| Compound | Space group | System | Theory | Remark | Result |
|---|---|---|---|---|---|
| Mn–Ga pair (neutral atoms, isolated) | - | lowest electronic state found, head-on collision, by centre-of-mass energy | scalar-relativistic r2SCAN | not checked against measurements | distance of closest approach (at 1000 eV) 0.532 Å; distance of closest approach (at 3000 eV) 0.3777 Å |
| cubic platinum (Pt) | Fm-3m | freestanding (111) thin film (t = 2.26 nm), 10 atomic layers | r2SCAN on rescaled PBEsol geometries | not checked against measurements | excess energy over the bulk crystal (0 K) 0.141 eV/atom; excess energy per nominal surface area (0 K) 1.68 J/m² |
| vacuum-separated HfO2 (001) slab containing 6 cation planes and constructed from the tetragonal structure (space group P42/nmc) | - | indexed on a 3.6 × 3.6 × 5.2 Å cell, at +3% biaxial strain, bare, held to its symmetry | r2SCAN+rVV10 | the same calculation in HSE06 missed its lab check; keeps its phase only while its symmetry is held; the k-mesh can miss a band edge | ionisation energy (from the bulk band edge, mean of both faces) 7.92 eV |
| In-Ga-Zn oxide (amorphous, 2:3:1 metal atomic ratio) | - | Ga atom (neighbours O at 1.81, 1.82 and 1.83 Å; nearest metal Ga at 2.75 Å; 1.76 Å from the defect) at an O vacancy (charge +1; the missing O was bonded to 2 Ga and 1 Zn; nearest metals Ga at 1.8 Å, Ga at 1.8 Å, Zn at 2.7 Å, Ga at 3.5 Å and Zn at 3.5 Å) | LAK on r2SCAN geometries | not checked against measurements; a learned potential made the glass; the isotropic part lacks core polarization; this form is never the stable one in HSE06 | isotropic ⁶⁹Ga hyperfine coupling 612 MHz; principal ⁶⁹Ga hyperfine value (smallest in size) 555 MHz; principal ⁶⁹Ga hyperfine value (middle in size) 559 MHz; principal ⁶⁹Ga hyperfine value (largest in size) 723 MHz |
| stepped Ru(10-15) with one top-plane Ru atom replaced by Sb | - | - | rev-vdW-DF2 | - | height of Sb above the clean surface's top atoms 0.33 Å; displacement of Sb from the lattice site 0.33 Å; distance from Sb to the nearest Ru 2.80 Å; Bader charge of Sb 0.12 e; largest displacement of a host atom 0.11 Å |
| In-Ga-Zn oxide (amorphous, 4:2:3 metal atomic ratio) | - | O atom (bonded to 1 In, 1 Ga and 1 Zn at 1.81 to 2.14 Å), defect-free, quenched sample 4 | r2SCAN with semicore states | such values missed their lab check; a learned potential made the glass | quadrupole coupling C_Q of ¹⁷O 4.44 MHz |
| N–Ta pair (neutral atoms, isolated) | - | lowest electronic state found, spin-unrestricted | scalar-relativistic r2SCAN | spin-contaminated, so the true ground state's may differ | net number of unpaired spins (0.7 Å apart) 2; net number of unpaired spins (0.9 Å apart) 2; net number of unpaired spins (1.3 Å apart) 0.00; net number of unpaired spins (1.4 Å apart) 0.00; net number of unpaired spins (1.5 Å apart) 0.00 |
| the aqueous cleavage of the Si-F bond of Si(SiH3)3-F (a cluster model of silicon after a halogen's etch) by water (helped by HF) | - | 3 further explicit waters, etchant at 1 mol/L, an alternative to the lowest path found, direct path with no adduct | ωB97M-V/C-PCM//B3LYP-D4 | this method missed its lab check | Gibbs energy barrier at 25 °C (largest rise from the reactants or any minimum reached first) 90.6 kJ/mol |
| cubic nickel monoaluminide (NiAl) | Pm-3m | under a constant hydrostatic pressure of 8 GPa, in tension along [111], other stresses relaxed, stress and strain counted from the hydrostatic state | r2SCAN meta-GGA | past the first instability in r2SCAN | distance between the Ni-Al neighbours that the load stretches most (at 15% tensile strain) 2.810 Å; distance between the Ni-Al neighbours that the load stretches most (at 17.5% tensile strain) 2.871 Å; distance between the Ni-Al neighbours that the load stretches most (at 20% tensile strain) 2.932 Å; distance between the Ni-Al neighbours that the load stretches most (at 22.5% tensile strain) 2.993 Å; distance between the Ni-Al neighbours that the load stretches most (at 25% tensile strain) 3.054 Å; distance between the Ni-Al neighbours that the load stretches most (at 27.5% tensile strain) 3.115 Å |
| organosilica glass (SiCOH) with Si:CH3 = 3:2 (model composition Si27C18O45H54) | - | reaction Si-O + H2 → Si-H + H-O of one molecule with one Si-O bond, at one 1.63 Å bond picked for a low product, with the attacked Si bonded to 3 O and 1 C, and the leaving O to 2 Si at an angle of 140° to the bond | PBE0-D3(BJ) on r2SCAN+rVV10 geometries | not checked against measurements; the glass is a bond-switching model | energy of the molecule beside the bond before it reacts (relative to the free gas and the empty glass) -0.12 eV |
| InGaZnO4 with an amorphous structure | - | O atom (bonded to 1 In, 2 Ga and 1 Zn; 2.59 Å from the defect) at interstitial H (charge -1; as H on metal; nearest metals Zn at 1.6 Å, Zn at 1.7 Å, In at 3.2 Å, In at 3.2 Å and Ga at 3.3 Å) | r2SCAN meta-GGA | such values missed their lab check; a learned potential made the glass; usually not the lowest form at this charge | quadrupole coupling C_Q of ¹⁷O -1.87 MHz; field-gradient asymmetry η 0.81 |
| binding of neutral C6H6O3 to [WO2(OH)2(H2O)2] in water yielding [WO2(C6H5O3)(OH)(H2O)] and 2 H2O | - | ligand, in any protonation state: maltolate | r2SCAN-D4/SMD//B3LYP-D4 with 12 explicit outer waters | not checked against measurements, and ωB97M-V/SMD's mean absolute error on binding constants is 1.8 log units | log10 of the equilibrium constant at 25 °C 7.3 |
| hexagonal gallium(III) nitride (GaN) | P6_3mc | silicon on the gallium site at the undissociated basal-plane screw dislocation, Burgers vector 1/3⟨11-20⟩, line along ⟨11-20⟩, core structure: shuffle set, in the middle of a six-membered ring, one defect per 12.7 Å of line | HSE06 on r2SCAN geometries | the same calculation in r2SCAN missed its lab check in Si | binding energy to the dislocation (positive if they attract, Fermi level 0.16 eV above the valence band) 0.11 eV; binding energy to the dislocation (positive if they attract, Fermi level 2.98 eV above the valence band) 0.11 eV |
| Si(111) with one Si-H bond per outermost atom, of which 5.2 per nm² are converted to Si-Br | - | recoil ejection of SiBr from the surface, kick along the outward normal to the group SiBr as a whole, which has 3 Si-Si bonds to the surface and whose Si lies 2.23 Å below the highest atom, 1.15 nm² cell at 0 K, one trajectory after a recoil of 16.42 eV | r2SCAN molecular dynamics | - | rise of the SiBr (at 9.63 fs) 0.520 Å; rise of the SiBr (at 19.78 fs) 1.03 Å; rise of the SiBr (at 30.3 fs) 1.53 Å; rise of the SiBr (at 41.35 fs) 2 Å; rise of the SiBr (at 54.94 fs) 2.55 Å; rise of the SiBr (at 67.28 fs) 3.02 Å |
| monoclinic ZrO2 | P21/c | Cl on O's site next to interstitial H, charge 0, at a 3-fold site of O, C1 symmetry, local vibrational mode: the 3rd highest of 3 | r2SCAN meta-GGA | - | share of the mode's kinetic energy (on the defect's H) 0.91; share of the mode's kinetic energy (on an O 2.32 Å from the defect's H) 0.04 |
| MoOBr2 adsorbed on Mo/Si-terminated tetragonal MoSi2(110) | - | - | r2SCAN+rVV10//rev-vdW-DF2 | the same calculation in rev-vdW-DF2 missed its lab check on binding energies | harmonic free energy of adsorption at 10 Pa (200 °C) -3.30 eV; harmonic free energy of adsorption at 10 Pa (300 °C) -2.98 eV; harmonic free energy of adsorption at 10 Pa (400 °C) -2.67 eV |